First-principles data

r2SCAN+U run on Bi5V3O15 [P1] finished: crystallographic density D_x = 7.14 g/cm^3, energy relative to competing phases = 37 meV atom⁻¹
r2SCAN+U run on Be4CuFO4 [P-3m1, No. 164] finished: bulk modulus B = 191 GPa
r2SCAN+rVV10 run on Tl2Mg8Te9 [Pm-3m], (110) surface finished: surface energy per unit area = 0.4 J/m2
r²SCAN run on N3TiY2 [P6_3/mmc, No. 194] finished: spin polarization P of the electric current (P < 0 for minority spin) = 0.00 %, minimum plasma frequency over all directions = 1.03 eV, maximum plasma frequency over all directions = 4.27 eV, ρλ = 19.7 10⁻¹⁶ Ω m², best-axis resistivity scaling figure of merit ρ_0 × λ = 13.6 10⁻¹⁶ Ω m², resistivity scaling figure of merit ρ_0 × λ (worst axis) = 212.4 10⁻¹⁶ Ω m²
the Bethe-Salpeter equation (on r2SCAN's bands) run on CaCl2SSn [Imm2, No. 44] finished: BSE binding energy of the lowest singlet exciton = 0.633 eV, E(first bright exciton) − E(S_1) = 0.000 meV, offset above S_1 of the lowest singlet exciton that is not optically dark = 0.000 meV, total oscillator strength f_tot of the first bright exciton = 1.81 per nm³, polarization-maximized oscillator strength of the lowest bright excitonic transition = 5.4 per nm³, singlet–triplet exchange splitting of the lowest exciton = 442.1 meV
r²SCAN run on Ag4BaMg2 [I4/mmm, No. 139] finished: shear elastic modulus = 21 GPa, modulus of elasticity in tension = 55 GPa
r²SCAN run on B4Co3Ni [Pm, No. 6] finished: E_f = -0.3 eV atom⁻¹
r²SCAN run on CaTi2SnO6 [R3] finished: net magnetic moment μ = 0.0 Bohr magnetons per atom
r²SCAN run on LaScTe2(10-14) surface [R-3m, No. 166] finished: surface energy per unit area = 0.4 J/m2
Boltzmann equation in r2SCAN+rVV10, with W's mass set to 96 run on WMoS4 [P-6m2], temperature: 300, mass of: W, mass: 96.0 finished: orientation-averaged phonon thermal conductivity at 300 K from the Boltzmann transport equation using r²SCAN and a modified mass for one element = 79.40 W/(m K), phonon thermal conductivity κ_ph in the highest-κ direction at 300 K, from the Boltzmann equation with r2SCAN and a modified mass for one element = 117.40 W/(m K), lattice thermal conductivity along the least conductive direction at 300 K (BTE, r2SCAN, one element's atomic mass modified) = 3.42 W/(m K), lattice thermal conductivity anisotropy κ_max/κ_min at 300 K with one element's mass changed (BTE, r2SCAN) = 34.29, direction-averaged κ_L at 300 K without isotope scattering (r2SCAN phonon BTE, modified atomic mass for one element) = 88.49 W/(m K), mean phonon Γ/ω at 300 K (r2SCAN BTE, atomic mass of one species altered) = 0.20 %
r²SCAN run on BiCaN2Na [Pmmm, No. 47] finished: crystallographic density D_x = 4.19 g/cm^3, energy relative to competing phases = 98 meV atom⁻¹, atomization energy per atom = 3.46 eV atom⁻¹, density of states at the Fermi level = 0.38 per eV per atom
Boltzmann equation in PBEsol run on YAl(BO3)2 [R-3], temperature: 300, grain: 20 finished: isotropic average of κ_ph at T = 300 K from the Peierls-Boltzmann equation at the PBEsol level = 10.35 W/(m K), smallest eigenvalue of κ_lat (PBEsol, phonon BTE, T = 300 K) = 8.65 W/(m K), lattice thermal conductivity anisotropy κ_max/κ_min at 300 K (PBEsol, BTE) = 1.29, mean relative phonon linewidth at 300 K (BTE, PBEsol) = 1.45 %, relative contribution of phonon coherences to the lattice thermal conductivity at 300 K (BTE, PBEsol) = 3.63 %, κ_l,avg (300 K, grain size 20 nm, BTE/PBEsol) = 4.40 W/(m K)
r2SCAN+rVV10 run on silicon telluride(10-12) surface [P-31m, No. 162] finished: work function = 4.4 eV
HSE06 run on La2Ti4O11 [P63] finished: theoretical direct band gap = 4.37 eV, theoretical E_g (with SOC) = 4.37 eV
r²SCAN run on AsCdPd(210) surface [F-43m, No. 216] finished: surface energy per unit area = 0.7 J/m2
Boltzmann equation in r2SCAN, with Bi's mass set to 72.6 run on Bi2O5Sr2 [Pnma, No. 62], temperature: 300, mass of: Bi, mass: 72.6 finished: orientation-averaged phonon thermal conductivity at 300 K from the Boltzmann transport equation using r²SCAN and a modified mass for one element = 3.23 W/(m K), phonon thermal conductivity κ_ph in the highest-κ direction at 300 K, from the Boltzmann equation with r2SCAN and a modified mass for one element = 4.20 W/(m K), lattice thermal conductivity along the least conductive direction at 300 K (BTE, r2SCAN, one element's atomic mass modified) = 1.85 W/(m K), lattice thermal conductivity anisotropy κ_max/κ_min at 300 K with one element's mass changed (BTE, r2SCAN) = 2.27, direction-averaged κ_L at 300 K without isotope scattering (r2SCAN phonon BTE, modified atomic mass for one element) = 3.24 W/(m K), mean phonon Γ/ω at 300 K (r2SCAN BTE, atomic mass of one species altered) = 2.80 %
r2SCANh run on Al2BiLaO6 [R3, No. 146] finished: theoretical band gap = 4.7 eV
r2SCAN+rVV10 run on CsGa5Te8 [I-4m2, No. 119] finished: E_f = -0.5 eV atom⁻¹
PBEsol run on Cd12InNa [Fm-3c, No. 226] finished: shear elastic modulus = 13 GPa, modulus of elasticity in tension = 35 GPa
r²SCAN run on BrCsK8 [P3m1, No. 156] finished: r2SCAN square-wire resistivity ρ (w = 8 nm, T = 300 K) = 20.5 uOhm cm
r2SCAN+rVV10 run on WMoSe4 [P-6m2], (0001) surface finished: surface energy per unit area = 0.2 J/m2
r²SCAN run on Ca2Na7Pd [P4/nmm, No. 129] finished: net magnetic moment μ = 0.0 Bohr magnetons per atom
r²SCAN run on Au2BaPd3 [P6/mmm, No. 191] finished: net magnetic moment μ = 0.0 Bohr magnetons per atom
r2SCAN+rVV10 run on As4CdGa2Ge(010) surface [Pmn2_1, No. 31] finished: surface energy per unit area = 0.7 J/m2
r2SCAN+rVV10 run on Au8Ga14K [I4mm, No. 107] finished: spin polarization P of the electric current (P < 0 for minority spin) = 0.00 %, root mean square Fermi velocity = 8.08 10⁵ m/s, minimum plasma frequency over all directions = 2.41 eV, ρλ = 15.8 10⁻¹⁶ Ω m², best-axis resistivity scaling figure of merit ρ_0 × λ = 11.6 10⁻¹⁶ Ω m², resistivity scaling figure of merit ρ_0 × λ (worst axis) = 59.3 10⁻¹⁶ Ω m²
Boltzmann equation in r2SCAN run on Gd3PSe3 [Pm-3m, No. 221], temperature: 300 finished: ⟨Γ/ω⟩ (phonon BTE, r2SCAN, 300 K) = 1.33 %, wave-like tunneling fraction of the lattice thermal conductivity at 300 K from the Boltzmann transport equation with r2SCAN = 2.09 %
r²SCAN run on Fe3Gd2Ni7(100) surface [Cmmm, No. 65] finished: surface energy per unit area = 2.0 J/m2
r²SCAN run on Y5As3 [P63/mcm] finished: plasma frequency anisotropy ω_p,mid/ω_p,max along the principal axes = 0.65, total solar absorptance of a smooth, flat surface = 56 %, daylight transmittance at a film thickness of 10 nm = 43 %, localized surface plasmon resonance quality factor −ε_1/ε_2 at 555 nm = 0.00, spectral reflectance at 555 nm = 37 %, difference in reflectivity between polarization directions at a wavelength of 555 nm = 1 points
r2SCAN, with independent particles run on O8Tc3 [Pmma, No. 51], gap: HSE06, wavelength: 365, period: 100, width: 30, height: 150 finished: film refractive index at 365 nm = 2.62, film extinction coefficient at 365 nm = 1.53
r2SCAN+rVV10 run on titanium tetrafluoride(112) surface [I4/mmm, No. 139] (remark: may be polar) finished: surface energy per unit area = 1.5 J/m2
r2SCAN+rVV10 run on NF3 [P213], (221) surface finished: surface energy per unit area = 0.1 J/m2
HSE06 run on CaCdS2 [R-3m] finished: theoretical direct band gap = 3.66 eV